PtCu (#187) by r²SCAN -> ρ × λ parallel to the c axis 13.66 10⁻¹⁶ Ω m²
TiWGe4 (#123) by GGA-PBEsol -> ρ × λ parallel to the c axis 21.70 10⁻¹⁶ Ω m²
CaCu5 (#191) by GGA-PBEsol -> ρ × λ parallel to the c axis 6.701 10⁻¹⁶ Ω m²
hcp Mg (#194) by GGA-PBE -> ρ × λ parallel to the c axis 8.606 10⁻¹⁶ Ω m²
hcp Hf (#194) by r²SCAN -> ρ × λ parallel to the c axis 12.24 10⁻¹⁶ Ω m²
LaRu2Si2 (#139) by GGA-PBEsol -> ρ × λ parallel to the c axis 9.055 10⁻¹⁶ Ω m²
zeta′-Au5Sn, uniaxial [0001] strain of +0.8% by GGA-PBEsol -> ρ × λ parallel to the c axis 18.20 10⁻¹⁶ Ω m², uniaxial stress (tension positive) 0.955 GPa
Ti2CN (P4/mmm), 1 + 1 superlattice by GGA-PBEsol -> ρ × λ parallel to the c axis 8.995 10⁻¹⁶ Ω m²
CaRu2P2 (#139) by GGA-PBEsol -> ρ × λ parallel to the c axis 13.44 10⁻¹⁶ Ω m²
NbSiAs (#129), under 4 GPa by GGA-PBEsol -> ρ × λ parallel to the c axis 48.58 10⁻¹⁶ Ω m²
AlB2-type HfB2 (#191), uniaxial [0001] strain of -0.8% by GGA-PBEsol -> ρ × λ parallel to the c axis 24.75 10⁻¹⁶ Ω m², strain energy Es 0.845 meV/atom, uniaxial stress (tension positive) -3.358 GPa
Ta2RuAg (#139) by GGA-PBEsol -> ρ × λ parallel to the c axis 8.376 10⁻¹⁶ Ω m²
AlCu (#123) by r²SCAN -> ρ × λ parallel to the c axis 7.355 10⁻¹⁶ Ω m²
Be (#194), uniaxial ε_[0001] = +2.4%, ε⊥ = 0 by GGA-PBEsol -> ρ × λ parallel to the c axis 29.45 10⁻¹⁶ Ω m², uniaxial stress (tension positive) 8.865 GPa
Ta2NbCN2 (P3m1) by r²SCAN -> ρ × λ parallel to the c axis 121.7 10⁻¹⁶ Ω m²
Zr2VCN2 (P3m1), on the lattice of Ti2VCN2 by r²SCAN -> ρ × λ parallel to the c axis 10.51 10⁻¹⁶ Ω m²
β-PdCu, +2.4% biaxial strain parallel to (001) by GGA-PBE -> ρ × λ parallel to the c axis 9.570 10⁻¹⁶ Ω m², strain energy Es 4.226 meV/atom, average in-plane normal stress (+ tensile, − compressive) 1.922 GPa
IrO2 (P42/mnm), -1.2% biaxial strain in the (001) plane by GGA-PBEsol -> ρ × λ parallel to the c axis 14.77 10⁻¹⁶ Ω m², strain energy Es 4.622 meV/atom, average in-plane normal stress (+ tensile, − compressive) -6.023 GPa
3C-Ag, under biaxial strain of +1.5% in the (001) plane, other dimensions fixed by r²SCAN -> ρ × λ parallel to the c axis 8.647 10⁻¹⁶ Ω m², strain energy Es 4.471 meV/atom, average in-plane normal stress (+ tensile, − compressive) 2.708 GPa
fcc Ca (Fm-3m), +2% biaxial strain in the (111) plane, other dimensions held by AM05 -> ρ × λ parallel to the c axis 12.46 10⁻¹⁶ Ω m²
rock-salt ScAs (Fm-3m), -1.2% biaxial strain in the (001) plane by r²SCAN -> ρ × λ parallel to the c axis 52.06 10⁻¹⁶ Ω m², strain energy Es 4.302 meV/atom, average in-plane normal stress (+ tensile, − compressive) -2.918 GPa
Sc2PC2 (I4/mmm) by r²SCAN -> ρ × λ parallel to the c axis 12.66 10⁻¹⁶ Ω m²
CuIr (#123) by GGA-PBE -> ρ × λ parallel to the c axis 5.294 10⁻¹⁶ Ω m²
hcp Cd by GGA-PBEsol -> ρ × λ parallel to the c axis 10.57 10⁻¹⁶ Ω m²